Calculated properties

At the r2SCAN meta-GGA level, half-Heusler TiCoAs shows a lattice parameter a of 5.567 angstrom, a mass per unit volume of 6.995 g/cm³ and an average nearest-neighbor distance ⟨d$_{NN}$⟩ of 2.411 angstrom.